Computed values

When a T-phase (P42/nmc) HfO₂ (110) film with 6 layers of metal ions and vacuum on both sides (indexed on a 3.6 × 3.6 × 5.2 Å cell, with 4 H2O taken up on each face per 26 Å² cell) is calculated with r2SCAN+rVV10 (remark: this method missed its lab check), the E_surf (mean of both faces, relative to the crystal and free H2O at 0 K) is -1.19 J m-2.
We ran LDA on r2SCAN+rVV10 geometries on an isolated slab with 8 metal-atom layers built from bulk P21/c ZrO₂ in the (010) orientation (bare) (remark: not checked against measurements) and found that its E_surf (mean of both faces) is 1.60 J m-2, its ΔE vs. bulk monoclinic (P21/c) is 334.1 meV per cation and its magnitude of the vacuum potential step across the slab is 0.00 eV.
When a substrate-free Hf₀.₅Zr₀.₅O₂ film 5 cation layers thick, cut parallel to the (011) plane of the non-polar Pbcn crystal (indexed on a 4.9 × 5.7 × 5.2 Å cell, Hf and Zr in alternate planes, bare) is calculated with HSE06 on r2SCAN+rVV10 geometries (remark: not checked against measurements; it may have no barrier to the lower form; only metastable), the E_surf (mean of both faces) is 1.67 J m-2, the ΔE vs. bulk monoclinic (P21/c) is 880.5 meV per cation and the magnitude of the vacuum potential step across the slab is 0.30 eV.
We ran RPBE//rev-vdW-DF2 on ZrSi₂ (111) (space group Cmcm, No. 63) (outer planes as cut: Si/Si2/Si/Zr at depths of 0.0/0.8/1.6/1.7 Å, axes: 3.7 × 14.8 × 3.7 Å) (remark: not checked against measurements) and found that its E_surf (at mid-range chemical potentials) is 1.75 J m-2.